We ran hybrid DFT (HSE06) on ordered HgSe₀.₂₅S₀.₅Te₀.₂₅ (Pm) and found that its formation enthalpy is -0.2 eV/atom.
We ran hybrid DFT (HSE06) on InPdMg₂ (P4/mmm) (remark: doubtful: it includes the strain energy of another functional's geometry) and found that its formation enthalpy is -0.5 eV/atom.
We ran DFT (LDA) on ZrYF₆ (Fm3̄m) and found that its formation enthalpy is -3.9 eV/atom.
When MoTiN (P4/nmm) is calculated with DFT (LDA), the formation enthalpy is -1.4 eV/atom.
We ran DFT (r2SCAN) on AlRuTa (Cmcm) and found that its formation enthalpy is -0.5 eV/atom.
When Cd2Zn3SSe4 (R3m) is calculated with DFT (PBEsol), the formation enthalpy is -0.6 eV/atom.
We ran AM05 on Zn2GaPN4 (I-4) and found that its formation enthalpy is -0.6 eV/atom.
We ran r2SCAN+SOC on ordered NaBa₀.₂₅Sr₀.₇₅As (P4̄3m) and found that its formation enthalpy is -1.0 eV/atom.